gas-phase ion-pair formation e⁻ + SiCl3(OtBu) → SiCl3⁻ + OtBu⁺ (rearranged) + e⁻
functional: ωB97M-V//ωB97X-D3(BJ)
remark: not checked against measurements
0 K thermochemical limit for the reaction: 7.94 eV

electron-attachment-induced dissociation of gaseous ZrBr into Br⁻ and a neutral zirconium atom
functional: PBE0-D3(BJ)//ωB97X-D3(BJ)
remark: not checked against measurements; a ground state's spin is unsure; an atom's spin-orbit lowering may be too small
0 K thermochemical limit for the reaction: 1.12 eV

the gas-phase ion-pair formation e⁻ + Sn(iPr) → Sn⁻ + iPr⁺ + e⁻
functional: ωB97M-V//ωB97X-D3(BJ)
remark: not checked against measurements
0 K thermochemical limit for the reaction: 7.97 eV

reaction InHCl₂(g) + e⁻ → InHCl⁻(g) + Cl(g)
functional: r²SCAN-D4//ωB97X-D3(BJ)
remark: not checked against measurements
0 K thermochemical limit for the reaction: 1.78 eV

reaction SiHCl(g) + e⁻ → SiCl⁻(g) + H(g)
functional: ωB97M-V//ωB97X-D3(BJ)
remark: not checked against measurements
0 K thermochemical limit for the reaction: 2.03 eV

gas-phase electron-impact dissociative ionization e + MoF₂(OH) → MoF₂⁺ + OH + 2e
functional: PBE0-D3(BJ)//ωB97X-D3(BJ)
remark: not checked against measurements
0 K thermochemical limit for the reaction: 13.12 eV

the gas-phase dissociative ionization e⁻ + Rh(hfac) → Rh + hfac⁺ (rearranged) + 2 e⁻, hfac: hexafluoroacetylacetonato
functional: r²SCAN-D4//ωB97X-D3(BJ)
remark: not checked against measurements; a ground state's spin is unsure; an atom's spin-orbit lowering may be too small
0 K thermochemical limit for the reaction: 13.84 eV

the gas-phase dissociative ionization e⁻ + LaMe → La⁺ + CH3 + 2 e⁻
functional: r²SCAN-D4//ωB97X-D3(BJ)
remark: not checked against measurements; an atom's spin-orbit lowering may be too small
0 K thermochemical limit for the reaction: 8.00 eV

gas-phase reaction e + (CF₃)₂CHOH → CF₃CHCF₃⁺ + OH⁻ + e (ion-pair formation, rearranged cation), parent molecule: hexafluoroisopropanol
functional: B2GP-PLYP-D3(BJ)//ωB97X-D3(BJ)
remark: not checked against measurements
0 K thermochemical limit for the reaction: 11.61 eV

gas-phase dissociative electron attachment e⁻ + As(OEt) → As⁻ + OEt
functional: r²SCAN-D4//ωB97X-D3(BJ)
remark: not checked against measurements; a structure keeps a stray imaginary mode
0 K thermochemical limit for the reaction: 1.79 eV

gas-phase dissociative ionization e⁻ + APTES → CH3CH2OSi(OCH2CH3)CH2CH2CH2NH2 + OEt⁺ (rearranged) + 2 e⁻, parent molecule: (3-aminopropyl)triethoxysilane
functional: PBE0-D3(BJ)//ωB97X-D3(BJ)
remark: not checked against measurements
0 K thermochemical limit for the reaction: 11.21 eV

polar dissociation of an isolated MoH₂Cl₄ molecule by electron impact to isomerized MoHCl₄⁺ and H⁻
functional: B2GP-PLYP-D3(BJ)//ωB97X-D3(BJ)
remark: not checked against measurements; the neutral has a lower form
0 K thermochemical limit for the reaction: 9.24 eV

the gas-phase dissociative ionization e⁻ + SeCl(SMe) → SeCl⁺ + SMe + 2 e⁻
functional: ωB97M-V//ωB97X-D3(BJ)
remark: not checked against measurements
0 K thermochemical limit for the reaction: 11.72 eV

reaction ReOBr(g) + e⁻ → ReBr⁻(g) + O(g)
functional: ωB97M-V//ωB97X-D3(BJ)
remark: not checked against measurements; includes a large, rough spin-orbit shift
0 K thermochemical limit for the reaction: 4.67 eV

gas-phase ion-pair formation e⁻ + MoCp2(OH)2 → MoCp(OH)2⁺ + Cp⁻ + e⁻
functional: ωB97M-V//ωB97X-D3(BJ)
remark: not checked against measurements; a ground state's spin is unsure
0 K thermochemical limit for the reaction: 6.77 eV

BiF₂⁺ formation from gas-phase BiF₃ (e⁻ + BiF₃ → BiF₂⁺ + F + 2e⁻)
functional: PBE0-D3(BJ)//ωB97X-D3(BJ)
remark: not checked against measurements
0 K thermochemical limit for the reaction: 13.04 eV

gas-phase ion-pair formation e⁻ + BH2(SMe) → BH(SMe)⁺ + H⁻ + e⁻
functional: B2GP-PLYP-D3(BJ)//ωB97X-D3(BJ)
remark: not checked against measurements
0 K thermochemical limit for the reaction: 10.92 eV

gas-phase dissociative ionization e⁻ + RhCp(CO)(SMe2) → Rh(CO)(SMe2)⁺ + Cp + 2 e⁻
functional: ωB97M-V//ωB97X-D3(BJ)
remark: not checked against measurements; a ground state's spin is unsure
0 K thermochemical limit for the reaction: 10.03 eV

gas-phase dissociative electron attachment e⁻ + Ta(NtBu)(NEt2)3 → Ta(NEt2)3 + NtBu⁻
functional: ωB97M-V//ωB97X-D3(BJ)
remark: not checked against measurements
0 K thermochemical limit for the reaction: 5.94 eV

reaction TaO₂I(g) + e⁻ → TaO₂⁺(g) + I⁻(g) + e⁻
functional: ωB97M-V//ωB97X-D3(BJ)
remark: not checked against measurements
0 K thermochemical limit for the reaction: 8.85 eV

gas-phase dissociative ionization e⁻ + Ga(dmae) → Ga⁺ + dmae + 2 e⁻, dmae: 2-dimethylaminoethoxo
functional: PBE0-D3(BJ)//ωB97X-D3(BJ)
remark: not checked against measurements
0 K thermochemical limit for the reaction: 10.24 eV

gas-phase dissociative ionization e⁻ + GaCl(OMe) → Ga(OMe) + Cl⁺ + 2 e⁻
functional: ωB97M-V//ωB97X-D3(BJ)
remark: not checked against measurements
0 K thermochemical limit for the reaction: 15.06 eV

dissociative ionization of gaseous MnI(CO)₃ by electron impact to give MnI(CO)₂ + CO⁺ + 2 e⁻
functional: r²SCAN-D4//ωB97X-D3(BJ)
remark: not checked against measurements; a ground state's spin is unsure
0 K thermochemical limit for the reaction: 15.47 eV

gas-phase ion-pair formation e⁻ + SnMe(NH2)2 → SnMe(NH2)⁺ + NH2⁻ + e⁻
functional: CCSD(T)//ωB97X-D3(BJ)
remark: not checked against measurements
0 K thermochemical limit for the reaction: 8.94 eV